Calculated properties

Pb2STe in R-3m, P substituting for S, 1 in 7; PBEsol; substitution energy: 1.5 eV
zinc-blende SiGe(110) slab, 21.8 Å slab, dangling bonds saturated with H; r2SCAN; ionization potential: 4.6 eV
tetragonal Y₂BiO₂ in I4/mmm, neutral Y monovacancy, 25-site supercell, all Δμ = 0 relative to the elemental phases; r²SCAN+D3(BJ)-ATM (remark: doubtful: it includes the strain energy of another functional's geometry); formation energy: 7.9 eV
trigonal SnSSe in P3m1, two-dimensional structure, N = 2 layers; HSE06@PBE; electron affinity: 5.3 eV
Li2SnN2 in P-3m1, (10-11) surface, 7.6 Å film; revTPSS; calculated band gap: 1.2 eV
monoclinic HfGeSi₂O₈ in C2; SevenNet-0 (machine-learned potential); volume: 19 Å³/atom
orthorhombic lithium orthogermanate (Li₄GeO₄) in Cmcm, neutral Ge monovacancy, 36-site supercell; AM05; net spin moment of the cell: 4 μB; largest spin moment on one atom: 0.913 μB
α-ditantalum carbide, P dopant on a C site, 1 of 9 replaced; PBEsol; substitution energy: 1.8 eV
trigonal In₂Ga₂Se₃Te in P3m1, Hg dopant on an In site (site 1 of 2), 1 of 8 replaced; PW91 (remark: doubtful: it includes the strain energy of another functional's geometry); substitution energy: 0.5 eV
rhombohedral Ge₂Sn₃Si₃ in R3m; PBEsol; calculated band gap: 0.0 eV
Co2Ag in I4/mmm, (110) surface, 7.5 Å film; PBEsol; work function: 4.6 eV
antimony(III) sulfide (Sb₂S₃), two-dimensional structure; PBE; electron affinity: 5.2 eV
cubic Sc₃TiN₄ in Pm3̄m; PBE; lattice constant a: 4.436 Å
CsCl-type MgLi(110) slab, 14.5 Å thick film; PBEsol; mean distance to the nearest neighbour: 2.936 Å; distance between the film's outermost nuclei: 12.51 Å; shortest distance between two atoms: 2.906 Å
tetragonal NaAgCl₂ in P4/mmm; PBEsol; volume: 21 Å³/atom
Ge3C in R3m; PET-OMAD-S (machine-learned potential); shear modulus (Hill average): 43.66 GPa; Young's modulus (Hill average): 113.7 GPa; elastic constant C11: 153.2 GPa; elastic constant C12: 53.78 GPa; elastic constant C13: 62.46 GPa; elastic constant C33: 206.1 GPa